DFT results

| crystal | space group | case | theory | result |
|---|---|---|---|---|
| TaNi2 | Immm, No. 71 | - | PBEsol | aggregate shear-wave velocity V_S 2.562 km s⁻¹; Debye temperature from elastic wave velocities 366.3 K |
| CF4 phase II | - | under an applied pressure of 4 GPa | BEEF-vdW | calculated VBM–CBM gap 9.78 eV |